Computed values

Calculations on AlGeP [P3m1] with ensemble Monte Carlo (on r²SCAN's valleys corrected by HSE06) yield a drift velocity of electrons at 100 kV/cm and 600 K of 0.62 10⁷ cm/s.